Simulation summary

[DFT (r2SCAN)] orthorhombic YMnO3 (Pnma): magnetization M = 0.00 μB per atom [measured: YMnO3 (hexagonal, P63cm): saturation moment per atom 0.04 μB (in a saturating field, average per Mn over oxygen-deficient strained film on Al2O3 with coexisting ferromagnetic and antiferromagnetic regions, SQUID magnetometry)]
[r2SCAN+U with independent particles and r2SCAN+U's gap] triclinic VScCl₂F₄ (P1), gap: own, wavelength: 589, thickness: 500: independent-particle electronic dielectric constant = 3.32
[hybrid DFT (HSE06)] tetragonal YLuO₂I₂ (P4mm): calculated band gap = 4.26 eV
[GW (G0W0@r2SCAN)] tetragonal perovskite strontium zirconium trioxide: calculated band gap = 5.81 eV
[optB86b-vdW] MgHfPt2Sb2 (I-42d): mass per unit volume = 10.86 g/cm^3, formation energy with respect to competing phases = -72 meV/atom, N(E_F) = 0.01 per eV per atom
[hybrid DFT (HSE06)] orthorhombic SbO₂F (Pnma): calculated band gap = 3.25 eV
[DD-r2SCANH with spin-orbit coupling] tetragonal UPdBa₂O₆ (I4/m): calculated band gap = 2.69 eV
[DFT (r2SCAN)] cubic IrPdBa₂O₆ (Fm-3m): E_f = -1.71 eV per atom
[DFT (r2SCAN)] tetragonal Pd₂SI₂ (I4₁/amd): E_f = -0.35 eV per atom
[r2SCAN+rVV10] TlPb4SbO6 (Cmm2): K_0 = 33 GPa
[r2SCAN+rVV10] PdNb2S4 (Pbam): volume = 21.6 Å³ per atom
[RPBE] cubic Bi₄Pt₃Pr₃ (I-43d), compare: mixture (remark: 4f levels left out): RPBE equilibrium volume = 27.39 Å³ per atom, formation energy computed using the RPBE functional = -0.823 eV per atom